compound; symmetry; method; result
tetragonal TiW2Ir; P42/mmc, tetragonal; r2SCAN; "mass density 16.32 g cm⁻³; average nearest-neighbor distance 2.549 Å; a 5.022 Å; lattice constant c 4.904 Å; average nearest-neighbor distance at the 14-coordinate W site 2.895 Å"
triclinic ScTeSe; P1, triclinic; PBEsol; "mass density 5.995 g cm⁻³; average nearest-neighbor distance 2.773 Å; average bond length from Te to its 4 closest atoms 2.901 Å; average bond length from Se to its 4 closest atoms 2.839 Å"